Computed values

compound & space group & case & functional & result \\
\hline
MgZn2Sb3 & P21/c & temperature: 600, bands: hse06, carriers: holes, doping: 19 & strained cells' levels (r2SCAN, without spin-orbit coupling) & hole deformation potential Ξ$_h$ 1.7 eV \\
CsAlTe$_2$ & I4/mcm & - & r2SCAN+rVV10 & elastic shear modulus 12.9 GPa; modulus of elasticity 32.1 GPa \\
CdGeTeO$_6$ & P312 & - & HSE06 & calculated VBM–CBM gap 3.87 eV \\
Li$_3$GeSb$_3$Te$_7$ & R3 & temperature: 600, bands: hse06, carriers: electrons, doping: 19 & phonons at Γ and the response to a field (r2SCAN) & static dielectric constant used in AMSET 102.3; effective polar optical phonon energy ħω_po 17 meV \\
ScMgCu$_2$ & Fm$\bar{3}$m & - & r2SCAN & E$_f$ -0.20 eV atom⁻¹ \\
PbBi$_3$ & R$\bar{3}$m & - & r2SCAN+rVV10 & elastic shear modulus 10 GPa; modulus of elasticity 28 GPa \\
La$_2$SbTe & R$\bar{3}$m & - & PBEsol, harmonic & lowest Γ-point optical phonon frequency (PBEsol, negative if imaginary) 99 cm⁻¹; GGA-PBEsol frequency of the top Gamma-point phonon excluding the LO shift 152 cm⁻¹; lowest cell-doubling zone-boundary phonon frequency from PBEsol (imaginary frequencies given as negative) 55 cm⁻¹; PBEsol frequency of the most unstable phonon mode (negative, or 0 if no mode is unstable) 0 cm⁻¹; ω$_{max}$ (PBEsol phonons) 152 cm⁻¹; mean vibrational frequency calculated with the PBEsol functional 105 cm⁻¹ \\
Al$_4$GeC$_4$ & P6$_3$mc & - & r2SCAN & ρ 3.61 g/cc; ΔE vs. competing phases 233 meV atom⁻¹; cohesive energy of the solid 5.35 eV atom⁻¹ \\
murdochite-type PbCu$_6$O$_8$ & - & - & r2SCAN+U, from the elastic constants & polycrystalline longitudinal sound velocity 5.73 km/s; v$_t$ (polycrystal) 2.66 km/s; θ$_D$ from the elastic constants C$_{ij}$ 377 K \\
RbNaMgCl4 & P21/c & - & DD-r2SCANH with spin-orbit coupling & calculated VBM–CBM gap 8.29 eV \\
RbKLiFeF$_6$ & F$\bar{4}$3m & - & r2SCAN & ρ 3.78 g/cc; ΔE vs. competing phases 4 meV atom⁻¹; cohesive energy of the solid 4.28 eV atom⁻¹ \\
In$_3$MoF$_6$ & Fm$\bar{3}$m & wavelength: 193 & HSE06 with independent particles, at long wavelengths & static refractive index (HSE06, independent-particle approximation) 2.00; static birefringence Δn (HSE06, IPA) 0.000 \\